Be2SnPbP4 [I-4] by HSE06 → computed E$_{g}$ (direct) 1.196 eV